Simulation summary

Within DFT (PBE), LaNi₇In₆ (Ibam, orthorhombic) is found to have a largest spin moment on one atom of 0.000 μB.
NiMn₂SnO₆ (R3, rhombohedral) was studied in WC, where its largest spin moment on one atom equals 3.812 μB.